| compound | symmetry | case | theory | remark | electron affinity (EA) [eV] |
|---|---|---|---|---|---|
| In4Se3S | - | sheet | r2SCAN meta-GGA | doubtful | 4.3 |
| KBiSTe(11-20) surface | R3m | d_slab = 6.4 Å | HSE12 | - | 3.0 |
| NaN3 | R-3m | (10-10) surface, 10.5 Å film | r2SCAN+rVV10 | - | 2.2 |
| CaBi2O4(001) surface | C2/m | d_slab = 12.2 Å | r2SCAN meta-GGA | - | 3.3 |
| La2YCu3O6(110) surface | C2/m | d_slab = 3.6 Å | DFT-LDA | - | 2.7 |
| BaCa2P2(10-11) surface | P-3m1 | d_slab = 3.6 Å | optB88-vdW | - | 2.1 |
| CoTeMoO6 | - | 2D sheet | r2SCAN+rVV10 | - | 4.8 |
| PtSnS(100) surface | Pca21 | d_slab = 12.2 Å | r2SCAN meta-GGA | - | 4.7 |
| ZnGePAs | Cc | (010) surface, 3.9 Å film | HSE06 hybrid DFT | - | 4.2 |
| MgF2 | - | (110) film, about 10 Å thick, with Br for the outermost F | HISS | - | 3.1 |
| tetragonal YNbO4(001) surface | I41/a | d_slab = 8.2 Å | r2SCAN+D3(BJ) | - | 3.4 |
| HfTe5 | Cm | 2D sheet, 3 layers thick | r2SCAN+rVV10 | doubtful | 4.4 |